First-principles data

## MgTiNi4 in F-43m, Co substituting for Ni, 1 in 16
HSE06 results
density of states within about 0.4 eV of the Fermi level: 0.517 states/eV per atom

## La3BiSe2 in #164, S substituting for Se (SSe), 1 of 8 replaced
HSE06 results
density of states within about 0.4 eV of the Fermi level: 0.372 states/eV per atom

## MnFe4 in #166, Zn substituting for Mn (ZnMn), 1 of 7 replaced
r2SCAN results
remark: doubtful: the cell isn't fully relaxed
density of states within about 0.4 eV of the Fermi level: 0.861 states/eV per atom
spin polarisation near the Fermi level: -45.15 %
net spin moment of the cell: 93.14 μB
largest spin moment on one atom: 3.244 μB

## TaNbC2 in P-6m2, neutral N interstitial, 32-atom cell
HSE06 results
density of states within about 0.4 eV of the Fermi level: 0.276 states/eV per atom